Computed values

With transition-state theory on optB88-vdW//r²SCAN+rVV10, we obtain for the reaction Ru(tmm)(CO)3 → Ru(tmm)(CO)2* + CO* (Ru(tmm)(CO)3 = tricarbonyl(trimethylenemethane)ruthenium) at a full inhibitor layer of methanesulfonic acid (bound by MeSO3H → CH3SO3* + ½ H2; 5.7 per nm²), less one molecule per cell, on bare Ru(0001) (1.57 nm² cell, gas at 10 Pa) (remark: not checked against measurements; a structure isn't fully relaxed; a surface atom is drawn up, over an unknown barrier; from a constrained structure, not a true saddle; the final products' energy is unknown; the inhibitors move aside, over an unknown barrier; with estimated vibrations) a log10 of net reaction events per site per second at 150 °C, disregarding competing reactions of -35.8, a log10 of net reaction events per site per second at 250 °C, disregarding competing reactions of -29.2 and a log10 of net reaction events per site per second at 350 °C, disregarding competing reactions of -24.7.
With transition-state theory on rev-vdW-DF2//r²SCAN+rVV10, we obtain for the reaction O-H* + Ru(tmm)(CO)3 → O-Ru(CO)3(tmm·H)* (Ru(tmm)(CO)3 = tricarbonyl(trimethylenemethane)ruthenium) at a full inhibitor layer of acetylacetone (enol) (bound by Hacac + OH* → C5H7O2* + H2O; 3.3 per nm²) on a-HfO₂ with an OH site density of 6.7 sites/nm² (1.19 nm² supercell, gas pressure 10 Pa) (remark: not checked against measurements; a higher saddle may lie on the way; a surface atom is drawn up, over an unknown barrier; an unconfirmed saddle; one patch of a glass that a learned potential made; the product can fall back, so it assumes a further step that takes 1 s; with estimated vibrations) a log10 of net reaction events per site per second at 150 °C, disregarding competing reactions of -37.4, a log10 of net reaction events per site per second at 250 °C, disregarding competing reactions of -33.0 and a log10 of net reaction events per site per second at 350 °C, disregarding competing reactions of -30.0.
Calculations on the reaction Ru(EtCp)* + H2 → RuH* + EtCpH on amorphous SiO2 with 4.1 OH per nm², carrying the product of O-H* + Ru(EtCp)(dmpd) → O-Ru(EtCp)* + Hdmpd (1.45 nm² cell, gas at 10 Pa) with transition-state theory on HSE06-D3(BJ)//r²SCAN+rVV10 (remark: not checked against measurements; a structure isn't fully relaxed; one patch of a glass that a learned potential made; the precursor's own reaction is doubtful; the product can fall back, so it assumes a further step that takes 1 s; the reference surface isn't in its lowest form; the reference surface relaxed to a lower form; the saddle may be that of another motion; the slab has a lower form; with estimated vibrations) yield a log10 of net reaction events per site per second at 150 °C, disregarding competing reactions of -12.7, a log10 of net reaction events per site per second at 250 °C, disregarding competing reactions of -12.3, a log10 of net reaction events per site per second at 350 °C, disregarding competing reactions of -12.2 and a log10 of net reaction events per site per second at 450 °C, disregarding competing reactions of -12.2.
Calculations on the reaction O-H* + HfCl4 → O-HfCl3* + HCl at a full inhibitor layer of acetylacetone (enol) (bound by Hacac + OH* → C5H7O2* + H2O; 2.5 per nm²), less one molecule per cell, on model Ru native oxide: disordered RuO₂ overlayer on Ru(0001), 3.8 OH per nm² (1.57 nm² supercell, gas pressure 10 Pa) with transition-state theory on r²SCAN+rVV10 (remark: not checked against measurements; an unconfirmed saddle; one patch of a glass that a learned potential made; with estimated vibrations) yield a log10 of net reaction events per site per second at 150 °C, disregarding competing reactions of 4.2, a log10 of net reaction events per site per second at 250 °C, disregarding competing reactions of 4.1 and a log10 of net reaction events per site per second at 350 °C, disregarding competing reactions of 4.1.
Calculations on the reaction [C5H14NSi]* + HfCl4 → Cl* + [C5H14NSi]HfCl3* at a full inhibitor layer of (dimethylamino)trimethylsilane (bound by SiMe3(NMe2) → SiC5H14N* + ½ H2; 2.0 per nm²) on bare W(110) (1.48 nm² cell, gas at 10 Pa) with transition-state theory on r²SCAN+rVV10 (remark: not checked against measurements; from a constrained structure, not a true saddle; the top may be a constrained point on the way into the layer; with estimated vibrations) yield a log10 of net reaction events per site per second at 150 °C, disregarding competing reactions of -3.1, a log10 of net reaction events per site per second at 250 °C, disregarding competing reactions of -2.6 and a log10 of net reaction events per site per second at 350 °C, disregarding competing reactions of -2.3.
With transition-state theory on r²SCAN+rVV10, we obtain for the reaction O-H* + PH3 → O-PH2* + H2 on amorphous Si₂N₂O substrate exposing 1.7 NH₂, 3.4 OH and 3.4 NH sites per square nanometer (1.18 nm² supercell, gas pressure 10 Pa) (remark: this method missed its lab check on sticking probabilities; its edge-sharing tetrahedra may be unusually reactive; one patch of a glass that a learned potential made; the slab has a lower form; with estimated vibrations) a log10 of net reaction events per site per second at 150 °C, disregarding competing reactions of -27.8, a log10 of net reaction events per site per second at 250 °C, disregarding competing reactions of -22.3, a log10 of net reaction events per site per second at 350 °C, disregarding competing reactions of -18.5 and a log10 of net reaction events per site per second at 450 °C, disregarding competing reactions of -15.8.
With transition-state theory on optB88-vdW//r²SCAN+rVV10, we obtain for the reaction O-H* + MoO2Cl2 → O-MoO2Cl* + HCl on w-CoO(0001) with a bridging OH density of 5.7 × 10¹⁴ cm⁻² (Co native oxide model) (1.40 nm² supercell, gas pressure 10 Pa) (remark: r2SCAN+rVV10 missed its lab check on sticking probabilities; a lower path may exist; a structure isn't fully relaxed; includes a rearrangement of the surface; other bonds change too; the adsorbed product is no minimum; this method nearly closes the oxide's gap) a log10 of net reaction events per site per second at 150 °C, disregarding competing reactions of -4.0, a log10 of net reaction events per site per second at 250 °C, disregarding competing reactions of -1.0, a log10 of net reaction events per site per second at 350 °C, disregarding competing reactions of 1.1 and a log10 of net reaction events per site per second at 450 °C, disregarding competing reactions of 2.6.
Calculations on the reaction Ru(tmm)(CO)3 → Ru(tmm)(CO)2* + CO* (Ru(tmm)(CO)3 = tricarbonyl(trimethylenemethane)ruthenium) at a full inhibitor layer of (dimethylamino)trimethylsilane (bound by SiMe3(NMe2) → SiC3H9* + C2H6N*; 1.3 per nm²) on clean C54-TiSi₂(001) (1.57 nm² supercell, gas pressure 10 Pa) with transition-state theory on rev-vdW-DF2//r²SCAN+rVV10 (remark: not checked against measurements; from a constrained structure, not a true saddle; the inhibitors move aside, over an unknown barrier; the product can fall back, so it assumes a further step that takes 1 s; the slab has a lower form; with estimated vibrations) yield a log10 of net reaction events per site per second at 150 °C, disregarding competing reactions of -3.8, a log10 of net reaction events per site per second at 250 °C, disregarding competing reactions of -6.0 and a log10 of net reaction events per site per second at 350 °C, disregarding competing reactions of -7.5.
Calculations on the reaction O-H* + Ru(C6H6)(chd) → O-Ru(C6H6)(chd·H)* (Ru(C6H6)(chd) = (benzene)(1,3-cyclohexadiene)ruthenium) on a-Ta₂O₅ with an OH site density of 4.7 sites/nm² (1.27 nm² supercell, gas pressure 10 Pa) with transition-state theory on r²SCAN+rVV10 (remark: this method missed its lab check on sticking probabilities; a lower path may exist; one patch of a glass that a learned potential made; the path runs on past a lower product; the product can fall back, so it assumes a further step that takes 1 s; the slab has a lower form) yield a log10 of net reaction events per site per second at 150 °C, disregarding competing reactions of -6.7, a log10 of net reaction events per site per second at 250 °C, disregarding competing reactions of -8.2, a log10 of net reaction events per site per second at 350 °C, disregarding competing reactions of -9.3 and a log10 of net reaction events per site per second at 450 °C, disregarding competing reactions of -10.1.
With transition-state theory on rev-vdW-DF2//r²SCAN+rVV10, we obtain for the reaction [C4H9S]* + WF6 → F* + [C4H9S]WF5 at a full inhibitor layer of butanethiol (bound by BuSH → C4H9S* + ½ H2; 5.6 per nm²) on pristine TiN(100) (1.78 nm² supercell, gas pressure 10 Pa) (remark: not checked against measurements; from a constrained structure, not a true saddle; in the adsorbed product the ligand only bridges to the surface; its electronic state is in doubt; other bonds change too; the constraint may raise the top; the reference layer relaxed to a lower form; the top may be a constrained point on the way into the layer; with estimated vibrations) a log10 of net reaction events per site per second at 250 °C, disregarding competing reactions of -17.1, a log10 of net reaction events per site per second at 400 °C, disregarding competing reactions of -13.5 and a log10 of net reaction events per site per second at 550 °C, disregarding competing reactions of -11.1.
Calculations on the reaction O-H* + Hf(MeCp)2Me(OMe) → O-Hf(MeCp)2(OMe)* + CH4 (Hf(MeCp)2Me(OMe) = methoxo(methyl)bis(methylcyclopentadienyl)hafnium) on native copper oxide modeled as Cu₂O(100) with 5.6 bridging OH nm⁻² (1.43 nm² supercell, gas pressure 10 Pa) with transition-state theory on rev-vdW-DF2//r²SCAN+rVV10 (remark: this method missed its lab check on sticking probabilities; with estimated vibrations) yield a log10 of net reaction events per site per second at 150 °C, disregarding competing reactions of -4.1, a log10 of net reaction events per site per second at 250 °C, disregarding competing reactions of -4.0, a log10 of net reaction events per site per second at 350 °C, disregarding competing reactions of -4.0 and a log10 of net reaction events per site per second at 450 °C, disregarding competing reactions of -3.9.
With transition-state theory on rev-vdW-DF2//r²SCAN+rVV10, we obtain for the reaction N-H* + Hf(MeCp)2Me(OMe) → N-Hf(MeCp)2(OMe)* + CH4 (Hf(MeCp)2Me(OMe) = methoxo(methyl)bis(methylcyclopentadienyl)hafnium) on amorphous Si₃N₄ with 4.3×10¹⁴ cm⁻² NH₂ and 4.3×10¹⁴ cm⁻² NH (1.16 nm² supercell, gas pressure 10 Pa) (remark: this method missed its lab check on sticking probabilities; its edge-sharing tetrahedra may be unusually reactive; one patch of a glass that a learned potential made; the slab has a lower form; with estimated vibrations) a log10 of net reaction events per site per second at 150 °C, disregarding competing reactions of -6.8, a log10 of net reaction events per site per second at 250 °C, disregarding competing reactions of -6.4, a log10 of net reaction events per site per second at 350 °C, disregarding competing reactions of -6.1 and a log10 of net reaction events per site per second at 450 °C, disregarding competing reactions of -5.9.